crystal & symmetry & system & method & result \\
\hline
Cd$_2$S$_2$TeZn & Cm, no. 8 & (010) surface plane, film 8.3 angstroms in thickness & HSE & mean distance to the nearest neighbour 2.430 Å; distance between the film's outermost nuclei 7.196 Å; shortest distance between two atoms 2.274 Å \\
HfO$_6$ScTa & P4$_2$nm, no. 102 & (100) surface plane, film 9.6 angstroms in thickness & HSE & mean distance to the nearest neighbour 1.950 Å; distance between the film's outermost nuclei 9.222 Å; shortest distance between two atoms 1.848 Å \\
Ca3Ir2Zn3 & Cmcm & (001) surface, 14.8 Å film & r²SCAN & mean distance to the nearest neighbour 2.657 Å; distance between the film's outermost nuclei 13.73 Å; shortest distance between two atoms 2.428 Å \\
GdInPt$_2$ & - & (10-10)-cut slab, roughly 8 Å in thickness, outermost Gd sites occupied by La & GGA-PBEsol & mean distance to the nearest neighbour 2.727 Å; height between the outermost atoms 6.286 Å; distance from a replaced site to the nearest atom of the rest of the film 2.887 Å \\